First-principles data

CaYNi2 (Amm2); r2SCAN; width of hyperbolic range 0.01 eV; mean interband ε2 from 800 to 2500 nm 32